First-principles data

Formula; Symmetry; Case; Method; Result
TaMoS₂Te₂; No. 187; -; DFT (PBEsol); density of states within about 0.2 eV of the Fermi level 0.704 states/eV per atom
ZnBi₂SnO₆; No. 146; +1.5% strain along the [112̄0] axis, no transverse cell relaxation; MACE-MPA-0 (machine-learned potential); "energy relative to the unstrained cell 1.521 meV/atom; uniaxial stress, positive in tension 2.294 GPa"
LaNbO₄; No. 115; pressurized to 12 GPa; DFT (PBE); hole mass (harmonic mean over directions) 1.813 m_e
In4PAs3; I-42m; -; DFT (PBE); "shear modulus (Hill average) 26.55 GPa; Young's modulus (Hill average) 67.88 GPa; elastic constant C11 74.40 GPa; elastic constant C12 39.27 GPa; elastic constant C13 39.46 GPa; elastic constant C33 74.37 GPa"